According to r2SCAN, Hf3NbCN2 (space group #107) has an a of 4.512 angstrom and a length of lattice vector c of 9.095 angstrom. According to sX-LDA, CoFCl (space group #11) has a largest atomic spin magnetic moment of 2.828 μ_B. At the r²SCAN+rVV10 level, the Ru-Pt compound RuPt (space group #123) (remark: doubtful: it includes the strain energy of another functional's geometry) shows a ΔHf of 0.08 eV per atom. At the PET-OMAD-S (machine-learned potential) level, Zn4P2SbAs5 (space group Cm) shows a K0 of 64 GPa. At the LAK level, a neutral Bi interstitial in NaLi2BiBr6 (space group R3) (40-atom cell, from the pure elements) (remark: doubtful: it includes the strain energy of another functional's geometry) shows a ΔEf of 2.54 eV. At the r2SCAN level, the (10-10) face of calcium cadmium oxide Ca2CdO3 (space group #164) (5.9 Å slab) shows an ionisation energy of 4.83 eV. At the PET-OMat-S (machine-learned potential) level, bismuth replacing antimony in ordered ScAs0.5Sb0.5 (space group #194) (1 out of 8) shows an energy of substitution of 0.62 eV. According to PBEsol+DMFT, Li substituting for Fe (site 2 of 4) in Fe13Ge3 (space group Pm-3m) (1 in 26) has a max. long-lived d moment (PM state) of 2.397 μ_B and a largest instantaneous d-shell moment m_inst of 2.638 μ_B. According to mBEEF, the (100) face of titanium ruthenium boride Ti2RuB2 (space group #127) (11.6 Å slab) has a work function of 3.85 eV. According to r²SCAN+rVV10, lead replacing gallium (site 5 of 7) in ordered Ga0.875Al0.125Te0.5Se0.5 (space group #156) (1 out of 21) has a calculated widest gap in the density of states around EF of 0.604 eV and a calculated HOMO-LUMO gap of 0.000 eV. According to PET-MAD-S 1.6 (machine-learned potential), ordered SrCuSi0.75Ge1.25 (space group #8) (remark: doubtful: this method may have relaxed the cell to another structure than the given one) has a formation energy referenced to the Cmcm phases of SrCuSi2 and SrCuGe2 of 8.444 meV atom⁻¹. At the WC level, the (100) face of Pt-Au compound PtAu (space group #65) (6.9 Å slab) (remark: doubtful: it includes the strain energy of another functional's geometry) shows an E_surf of 2.03 J/m2. According to PET-MAD-S 1.6 (machine-learned potential), CaNbGe (space group I4/mmm) has a volume of 22.0 Å^3/atom. At the PET-OMAD-S (machine-learned potential) level, the strontium beryllium phosphide Sr2BeP2 (space group #36) shows a K0 of 47 GPa. At the r2SCAN level, the (110) face of Co-Ag-Zn compound CoAg3Zn4 (space group #123) (10.1 Å slab) shows a calculated electronic band gap of 0.00 eV. According to PBEsol+D3, sulfur replacing nitrogen (site 3 of 3) in B3N2P (space group #21) (1 out of 8) (remark: doubtful: it includes the strain energy of another functional's geometry) has an energy of substitution of 3.94 eV. According to r2SCAN, the (100) surface of V2Pd3 (space group Cmcm) (13.5 Å film) has a density of states N(E) averaged over approximately EF ± 0.2 eV of 0.853 states/eV per atom, a spin polarization ratio near the Fermi energy of 31.08 % and a largest atomic spin magnetic moment of 1.765 μ_B. According to MS-PBEl, the (101) face of Ta-Sn compound TaSn2 (space group #140) (10.8 Å slab) has a density of states N(E) averaged over approximately EF ± 0.2 eV of 0.571 states/eV per atom. According to r2SCAN, Au substituting for Al in Ta4AlC3 (space group P63/mmc) (16.7% Au) has a density of states N(E) averaged over approximately EF ± 0.4 eV of 0.252 states/eV per atom. At the r2SCAN level, the cesium lead tin telluride Cs2PbSn2Te4 (space group #12) shows a ΔHf of -0.72 eV per atom. According to PBEsol, Sn2Ge5Se2Te5 (space group #8) has a calculated widest gap in the density of states around EF of 0.212 eV and a calculated HOMO-LUMO gap of 0.212 eV. According to r2SCAN, the (100) face of Ba-Pd-Ga compound Ba3Pd2Ga2 (space group #71) (8.7 Å slab) has an average distance from each atom to its closest neighbor of 2.842 angstrom, a distance between the top and bottom atomic planes of the slab of 7.214 angstrom and a shortest interatomic distance d_min of 2.452 angstrom. According to mBEEF, the lithium magnesium cobalt fluoride Li2MgCoF6 (space group #146) has a largest atomic spin magnetic moment of 2.740 μ_B. At the r2SCAN level, neutral oxygen in an interstitial position in ordered In0.4Al0.6P0.4Sb0.6 (space group #8) (periodic cell with 30 atoms) shows a calculated widest gap in the density of states around EF of 0.216 eV and a calculated HOMO-LUMO gap of 0.216 eV. According to r2SCAN, a neutral Al-on-Zr antisite in Zr2Pd9Al (space group P4/mmm) (24-atom cell) (remark: doubtful: the cell, or its vacuum, may be too small for this result) has an average outward displacement of the defect's nearest neighbors of -0.026 angstrom and a maximum host-atom displacement of 0.120 angstrom. According to r²SCAN+rVV10, the (001) face of Pd-Au-Al compound PdAu2Al6 (space group #71) (12.6 Å slab) has a density of states N(E) averaged over approximately EF ± 0.2 eV of 0.373 states/eV per atom. Experiment gives Pd (fcc, Fm-3m) a mean surface energy of 2.1 J/m². At the vdW-DF-C09 level, the (311) face of Pd (space group #225) (10.5 Å slab) (remark: doubtful: it includes the strain energy of another functional's geometry) shows an E_surf of 2.26 J/m2. According to r2SCAN, niobium replacing iron in Fe-Co-Ga compound FeCo2Ga (space group #225) (1 out of 8) (remark: doubtful: the average over energy may be far from the value at the Fermi level itself, and can even change the other way) has a density of states N(E) averaged over approximately EF ± 0.4 eV of 0.402 states/eV per atom and a spin polarization ratio near the Fermi energy of -3.49 %. According to vdW-DF3-opt1, the Au-Cu-Zn compound Au4Cu2Zn3 (space group #12) has a calculated electronic band gap of 0.00 eV. At the PBEsol+DMFT level, the Ru-Fe-Co-Ga compound RuFeCoGa (space group #216) shows a max. long-lived d moment (PM state) of 2.620 μ_B and a largest instantaneous d-shell moment m_inst of 2.830 μ_B. According to HSE06, a neutral aluminum vacancy (next to 9 Al and 2 Ni) in Ru-Ni-Al compound RuNiAl12 (space group #38) (periodic cell with 28 atoms) has a density of states N(E) averaged over approximately EF ± 0.4 eV of 0.273 states/eV per atom. At the PBEsol level, nickel replacing iron in α-BiFeO3 (1 out of 6) shows an energy of substitution of 1.42 eV.